Calculated properties

At the r2SCAN level, a (0001)-oriented trigonal CaTiTeO₆ surface [P312, trigonal] (same orientation, cut at a different position) (remark: may be polar) shows a specific surface energy of 2.11 J/m2.
At the r²SCANh level, tetragonal strontium europium manganese oxide SrEuMnO₄ [I4mm, tetragonal] (remark: the magnetic order is undecided) shows a largest atom-resolved magnetic moment of 6.34 μB, a magnetization of 0.39 T and an energy advantage of parallel spin alignment over the best alternative arrangement of 0.0 meV per magnetic atom.